Calculated properties

r²SCAN+rVV10 gives Ta_5 on TiN(111) with the next N plane completely substituted by O (putative global minimum, unreacted with the surface) (remark: this method missed its lab check; a larger cell may hold a lower, longer shape; rests on an intact structure that is metastable against reacting with the surface; an idealized termination) a cluster binding energy per atom vs. separated adatoms on the surface (positive = bound) of 0.12 eV, a formation energy per atom relative to the bulk metal of 2.35 eV, a cohesive energy per atom of the adsorbed cluster, including its bonding to the surface, vs. free atoms (positive = bound) of 5.95 eV and an energy to split into supported clusters of 3 and 2 atoms of 3.12 eV.
r²SCAN+rVV10 predicts that W cluster with 4 atoms on Ru(0001) (putative global minimum, unreacted with the surface) (remark: this method missed its lab check) has a cluster binding energy per atom vs. separated adatoms on the surface (positive = bound) of 0.00 eV, a detachment energy of one atom to an isolated adatom of 0.04 eV, a formation energy per atom relative to the bulk metal of 1.52 eV, a cohesive energy per atom of the adsorbed cluster, including its bonding to the surface, vs. free atoms (positive = bound) of 6.83 eV and an energy to split into supported clusters of 2 and 2 atoms of 0.49 eV.
r²SCAN+rVV10 gives W ad-cluster of 4 atoms on a freestanding MoS2 sheet one layer thick, lacking one in 16 of its top S atoms (putative global minimum, unreacted with the surface) (remark: this method missed its lab check; each separated part has a vacancy of its own; rests on an intact structure that is metastable against reacting with the surface) a cluster binding energy per atom vs. separated adatoms on the surface (positive = bound) of 0.58 eV, a detachment energy of one atom to an isolated adatom of 1.24 eV and an energy to split into supported clusters of 2 and 2 atoms of 1.54 eV.
rev-vdW-DF2 gives cluster of 2 Ag atoms on Si(111) terminated by a single H on each top Si atom (putative global minimum, unreacted with the surface) (remark: the same calculation in r2SCAN+rVV10 missed its lab check) a cluster binding energy per atom vs. separated adatoms on the surface (positive = bound) of 0.72 eV, a detachment energy of one atom to an isolated adatom of 1.43 eV, a formation energy per atom relative to the bulk metal of 1.58 eV and a cohesive energy per atom of the adsorbed cluster, including its bonding to the surface, vs. free atoms (positive = bound) of 1.18 eV.
HSE06+D3(BJ)//r²SCAN+rVV10 gives ruthenium cluster (n = 2) on a bare GaAs(110) substrate (best structure found, including reacted configurations) (remark: the same calculation in r2SCAN+rVV10 missed its lab check; an atom lies within the surface; it reacts with the surface, and a lower structure may well be missing) a cluster binding energy per atom vs. separated adatoms on the surface (positive = bound) of 0.39 eV and a cohesive energy per atom of the adsorbed cluster, including its bonding to the surface, vs. free atoms (positive = bound) of 4.19 eV.
rev-vdW-DF2 gives Mo_6 supported on β-Si3N4 (10-10) with 4.5 NH2 per nm² and 4.5 NH per nm² (putative global minimum, unreacted with the surface) (remark: the same calculation in r2SCAN+rVV10 missed its lab check; may include a change of the surface itself; a lower flat form between the capping groups may have been missed; rests on an intact structure that is metastable against reacting with the surface; a cluster changed between flat and heaped in this method) a cluster binding energy per atom vs. separated adatoms on the surface (positive = bound) of 3.57 eV, a detachment energy of one atom to an isolated adatom of 4.94 eV, an energy to split into supported clusters of 4 and 2 atoms of 4.46 eV and an energy to split into supported clusters of 3 and 3 atoms of 5.80 eV.
RPBE gives Mo cluster with 5 atoms on Ta(110) (putative global minimum, unreacted with the surface) (remark: the same calculation in r2SCAN+rVV10 missed its lab check) a cluster binding energy per atom vs. separated adatoms on the surface (positive = bound) of 0.44 eV, a detachment energy of one atom to an isolated adatom of 0.43 eV, a formation energy per atom relative to the bulk metal of 0.52 eV, a cohesive energy per atom of the adsorbed cluster, including its bonding to the surface, vs. free atoms (positive = bound) of 5.13 eV and an energy to split into supported clusters of 3 and 2 atoms of 0.78 eV.
PBEsol predicts that Mo_5 supported on α-cristobalite SiO2(101) with Si-CH3 groups at a coverage of 4.9 nm⁻² (putative global minimum, unreacted with the surface) (remark: the same calculation in r2SCAN+rVV10 missed its lab check; rests on an intact structure that is metastable against reacting with the surface) has a cluster binding energy per atom vs. separated adatoms on the surface (positive = bound) of 3.61 eV, a detachment energy of one atom to an isolated adatom of 5.02 eV and an energy to split into supported clusters of 3 and 2 atoms of 5.53 eV.
r²SCAN+rVV10 predicts that molybdenum cluster (n = 6) on a bare TiC(100) substrate (putative global minimum, unreacted with the surface) (remark: this method missed its lab check) has a cluster binding energy per atom vs. separated adatoms on the surface (positive = bound) of 1.21 eV, a formation energy per atom relative to the bulk metal of 1.47 eV, a cohesive energy per atom of the adsorbed cluster, including its bonding to the surface, vs. free atoms (positive = bound) of 4.51 eV and an energy to split into supported clusters of 4 and 2 atoms of 1.82 eV.
HSE06+D3(BJ)//r²SCAN+rVV10 gives an adsorbed Ni6 cluster on the basal plane of monolayer 1T-HfS2 (putative global minimum, unreacted with the surface) (remark: the same calculation in r2SCAN+rVV10 missed its lab check; a larger cell may hold a lower, longer shape; rests on an intact structure that is metastable against reacting with the surface; the flat form isn't level) a cluster binding energy per atom vs. separated adatoms on the surface (positive = bound) of -0.44 eV, a cohesive energy per atom of the adsorbed cluster, including its bonding to the surface, vs. free atoms (positive = bound) of 2.91 eV and an energy to split into supported clusters of 4 and 2 atoms of -0.29 eV.
RPBE gives a 2-atom Ir cluster on bare NiSi(010), in the setting Pnma, whose b is the shortest axis (best structure found, including reacted configurations) (remark: the same calculation in r2SCAN+rVV10 missed its lab check; may include a change of the surface itself; it reacts with the surface, and a lower structure may well be missing; the thin slab distorts; the surface is metastable, as it has a lower form) a cluster binding energy per atom vs. separated adatoms on the surface (positive = bound) of 0.14 eV, a formation energy per atom relative to the bulk metal of -0.68 eV and a cohesive energy per atom of the adsorbed cluster, including its bonding to the surface, vs. free atoms (positive = bound) of 7.21 eV.
RPBE predicts that Rh cluster with 2 atoms on Ag(111) (putative global minimum, unreacted with the surface) (remark: the same calculation in r2SCAN+rVV10 missed its lab check) has a cluster binding energy per atom vs. separated adatoms on the surface (positive = bound) of 0.65 eV, a detachment energy of one atom to an isolated adatom of 1.29 eV, a formation energy per atom relative to the bulk metal of 2.09 eV and a cohesive energy per atom of the adsorbed cluster, including its bonding to the surface, vs. free atoms (positive = bound) of 2.90 eV.
HSE06+D3(BJ)//r²SCAN+rVV10 gives a 2-atom Ru cluster on monolayer WS2 (lowest form found, unreacted with the surface) (remark: the same calculation in r2SCAN+rVV10 missed its lab check; rests on an intact structure that is metastable against reacting with the surface) a cluster binding energy per atom vs. separated adatoms on the surface (positive = bound) of 0.21 eV, a detachment energy of one atom to an isolated adatom of 0.42 eV and a cohesive energy per atom of the adsorbed cluster, including its bonding to the surface, vs. free atoms (positive = bound) of 2.66 eV.
RPBE gives Au cluster with 6 atoms on W(110) (putative global minimum, unreacted with the surface) (remark: the same calculation in r2SCAN+rVV10 missed its lab check; a larger cell may hold a lower, longer shape) a cluster binding energy per atom vs. separated adatoms on the surface (positive = bound) of -0.07 eV, a detachment energy of one atom to an isolated adatom of -0.11 eV, a formation energy per atom relative to the bulk metal of -0.65 eV, a cohesive energy per atom of the adsorbed cluster, including its bonding to the surface, vs. free atoms (positive = bound) of 3.11 eV, an energy to split into supported clusters of 4 and 2 atoms of -0.27 eV and an energy to split into supported clusters of 3 and 3 atoms of -0.07 eV.
PBEsol gives a 5-atom Mo cluster on hydroxylated monoclinic HfO2(-111), with 2.3 terminal OH and 2.3 bridging OH per nm² (putative global minimum, unreacted with the surface) (remark: the same calculation in r2SCAN+rVV10 missed its lab check; rests on an intact structure that is metastable against reacting with the surface; a cluster reacted with the surface in this method; the flat form isn't level) a cluster binding energy per atom vs. separated adatoms on the surface (positive = bound) of 2.46 eV, a detachment energy of one atom to an isolated adatom of 2.98 eV, a formation energy per atom relative to the bulk metal of 2.66 eV, a cohesive energy per atom of the adsorbed cluster, including its bonding to the surface, vs. free atoms (positive = bound) of 4.46 eV and an energy to split into supported clusters of 3 and 2 atoms of 3.56 eV.
RPBE gives a 2-atom Ni cluster on Cu(111) (lowest form found, unreacted with the surface) (remark: the same calculation in r2SCAN+rVV10 missed its lab check) a cluster binding energy per atom vs. separated adatoms on the surface (positive = bound) of 0.26 eV, a detachment energy of one atom to an isolated adatom of 0.53 eV, a formation energy per atom relative to the bulk metal of 1.29 eV and a cohesive energy per atom of the adsorbed cluster, including its bonding to the surface, vs. free atoms (positive = bound) of 2.85 eV.